Computed values

DFT (PBEsol) predicts that a CuInP2S6-type monolayer of CuSbP2Se6 (in a form with no polar shift, on its own relaxed lattice) (remark: not checked against measurements) has an energy relative to the polar phase of 41.12 meV per 10-atom cell.